DFT results

| Crystal | Space group | System | Method | Remark | Result |
|---|---|---|---|---|---|
| SnSi2Ge3 | I-4m2 | - | GGA-PBE | - | lattice constant a 4.092 Å; lattice constant c 17.51 Å |
| Mg2Zn3Te5 | R3m | As substituting for Te (site 4 of 5), 1 in 20 | PET-OMAD-S (machine-learned potential) | - | substitution energy 1.39 eV |
| ordered Hf0.5Ti0.5N | P-3m1 | (10-10) slab, 10.5 Å film | r²SCAN | doubtful: it includes the strain energy of another functional's geometry | surface energy 1.87 J/m² |
| Pd2Ga | Pnma | (001) slab, 15.6 Å film | GGA-PBEsol | - | mean distance to the nearest neighbour 2.527 Å; distance between the film's outermost nuclei 14.27 Å; shortest distance between two atoms 2.437 Å |
| GaTe (gallium telluride) | - | neutral antisite Ga on the Te sublattice in a sheet, 36-atom cell | GGA-PBEsol | - | calculated widest gap near the Fermi level 0.889 eV; calculated gap between filled and empty levels 0.000 eV |
| Mo3VS8 | Pmm2 | - | GGA-PBE | - | density of states within about 0.4 eV of the Fermi level 0.239 states/eV per atom |
| TiTaSi4 | F222 | neutral Si-on-Ta antisite, 48-atom cell | vdW-DF-C09 | - | density of states within about 0.4 eV of the Fermi level 0.345 states/eV per atom |
| GaB2N2As | Cm | (010) surface, 9.1 Å film | PBE0@PBE | doubtful: the cells may differ in a second way, such as a distortion that only some of them made, so their differences needn't come from the stated change | electron affinity 3.13 eV |